[r2SCAN] bcc-Mo Σ11[1-10](332) STGB with F impurities, solute in interstitial positions, 4.3 per nm² of boundary area: shortest F–Mo interatomic distance = 2.16 Å, Bader charge q_B of the F impurity = -0.82 e, expansion normal to the boundary relative to the clean boundary = 0.28 Å
[r2SCAN] cubic Mo₃Si [No. 223], F bound to the Mo vacancy, fluorine with 3 Mo and 3 Si in its coordination shell: minimum F-Mo distance = 2.12 Å, minimum F-Si distance = 2.49 Å, off-center displacement of F from the vacancy at the nearest ideal Mo site = 0.89 Å